Calculations on cubic Rb₃CrH₆ (No. 225) with DFT-HSE06 yield a lowest optical phonon at the zone centre (negative if imaginary) of 67.29 cm⁻¹.
With DFT-PBEsol, we obtain for trigonal RuCoNi₂Al₆ (No. 156) a lowest optical phonon at the zone centre (negative if imaginary) of 99.95 cm⁻¹.
Calculations on C10H6S2 (P-1) (at 2 GPa) with r2SCAN+D3(BJ) yield a lowest optical phonon at the zone centre (negative if imaginary) of 50.10 cm⁻¹.
With PET-OMAD-S+D3(BJ) (machine-learned potential), we obtain for orthorhombic C₁₂H₁₄Ru (No. 19) (at 1.5 GPa) a lowest optical phonon at the zone centre (negative if imaginary) of 45.00 cm⁻¹.
Calculations on Hf6Ga2B (P4/mmm) with MACE-MPA-0 (machine-learned potential) yield a lowest optical phonon at the zone centre (negative if imaginary) of 52.09 cm⁻¹.
With MACE-MPA-0 (machine-learned potential), we obtain for orthorhombic Sr₃VN₃ (No. 63) a lowest optical phonon at the zone centre (negative if imaginary) of 48.25 cm⁻¹.
Calculations on LiScRhSb (F-43m) with DFT-HSE06 yield a lowest optical phonon at the zone centre (negative if imaginary) of 159.5 cm⁻¹.
With DFT-PBEsol, we obtain for hexagonal Sc₃Pd₂Al₄ (No. 174) a lowest optical phonon at the zone centre (negative if imaginary) of 123.4 cm⁻¹.
Calculations on tetragonal La₂CdZnBi₂O₂ (No. 115) with MACE-MPA-0 (machine-learned potential) yield a lowest optical phonon at the zone centre (negative if imaginary) of 34.61 cm⁻¹.
Calculations on tetragonal Ba₂Mg₂AsSbF₂ (No. 99) with PET-MAD-S 1.6 (machine-learned potential) yield a lowest optical phonon at the zone centre (negative if imaginary) of 62.39 cm⁻¹.
With SevenNet-0 (machine-learned potential), we obtain for monoclinic TaNb₄CrC₃ (No. 8) a lowest optical phonon at the zone centre (negative if imaginary) of 110.7 cm⁻¹.
With SevenNet-l3i5 (machine-learned potential), we obtain for V5MoC4 (P4/m) a lowest optical phonon at the zone centre (negative if imaginary) of 56.63 cm⁻¹.